{"compound": "Si(001)-2×1 surface without adsorbates", "system": "band of the antisymmetric deformation of SiH3 bonded to Si (mixed with the scissor of SiH2 bonded to C and Si; 2 modes per cell) at the reacting site after the step Si2H6(g) → Si2H5* + H* (at the two atoms of one dimer (bare Si and bare C)), computational cell 2.4 nm² in area", "method": "rev-vdW-DF2", "remark": "not checked against measurements; the product may have lower forms", "infrared intensity I⊥ (per cell, field perpendicular to the surface plane) [km/mol]": 45}